First-principles data

According to r2SCAN+rVV10, the reaction Zr-O + H2O → Zr-OH + H-O of one molecule with one Zr-O bond in Zr2Al2O7 (amorphous) (at one 2.28 Å bond picked as typical, with the attacked Zr bonded to 8 O, and the leaving O to 2 Al and 2 Zr at angles of 99°, 102° and 135° to the bond, in the product) (remark: a learned potential made the glass; other bonds change too; the attacked bond doesn't fully break) has a distance between the attacked Zr and the leaving O of 2.29 Å, a Zr–O_mol distance at the attacked Zr of 2.11 Å, an O(molecule)–H(transferred) distance of 2.39 Å and a distance of the transferred hydrogen atom from the leaving oxygen atom of 1.04 Å. According to r2SCAN+rVV10, the reaction Zr-O + H2 → Zr-H + H-O of one molecule with one Zr-O bond in ZrO2 (amorphous) (at one 2.12 Å bond picked as typical, with the attacked Zr bonded to 7 O, and the leaving O to 3 Zr at angles of 107° and 108° to the bond, with the molecule beside it, before it reacts) (remark: a learned potential made the glass) has a distance between the attacked Zr and the leaving O of 2.17 Å, an internuclear distance r between the target zirconium and the molecule's hydrogen atom that attacks it of 2.40 Å, a H(attacking)–H(transferred) distance of 0.75 Å and a distance of the transferred hydrogen atom from the leaving oxygen atom of 2.23 Å. According to r2SCAN+rVV10, the reaction Zr-O + H2O → Zr-OH + H-O of one molecule with one Zr-O bond in amorphous ZrSiO4 (at one 2.02 Å bond picked for a low product, with the attacked Zr bonded to 6 O, and the leaving O to 3 Zr at angles of 92° and 159° to the bond, with the molecule beside it, before it reacts) (remark: a learned potential made the glass; other bonds change too) has a distance between the attacked Zr and the leaving O of 2.02 Å, a Zr–O_mol distance at the attacked Zr of 4.29 Å, an O(molecule)–H(transferred) distance of 1.00 Å and a distance of the transferred hydrogen atom from the leaving oxygen atom of 2.86 Å.